formula & space group & case & method & remark & result \\
\hline
MgCo2B2 (magnesium cobalt boride) & I4/mmm & In atom occupying a Mg lattice site, site fraction 1/5 & GAM & - & substitution energy 0.1 eV \\
InGa3Al2N6 (indium gallium aluminum nitride) & Pmm2 & - & HSE06 hybrid DFT & doubtful: it includes the strain energy of another functional's geometry & formation energy -0.7 eV per atom \\
Mg-Sc-Cu compound MgScCu2 & P63/mmc & - & DFT (PBEsol) & without LO-TO splitting & highest zone-center phonon frequency 303 cm⁻¹ \\
AgZnInTe3 (silver zinc indium telluride) & Cm & (010) slab, 8.9 Å thick layer & PET-OMat-S (machine-learned potential) & - & surface energy 0.2 J/m² \\